{"formula": "monoclinic hafnium dioxide", "case": "C_{O}–N_{O} center", "xc": "HSE06", "remark": "the host may rearrange around C_O–N_O(+5); a level of C_O–N_O may be missing", "net spin moment (charge +5) [μB]": 0}